DFT results

crystal, symmetry, functional, ΔHf [eV/atom]
NbW₂HfO₈, "P2/m, no. 10", DFT-PBEsol, -2.39